Simulation summary

The vanadium interstitial next to an Au substitutional in diamond cubic elemental silicon (charge -1, spin 3/2, about C3v symmetry, nucleus: Si with 3 Si at 2.34 to 2.35 Å, 1 Au at 2.46 Å and 1 V at 2.72 Å, 2.72 Å from the atom with the most spin, mean of 3 alike) was studied in PBEsol on HSE06 geometries (remark: sensitive to the k-mesh), where its atomic spin population (Voronoi partitioning) equals 0.030 electrons.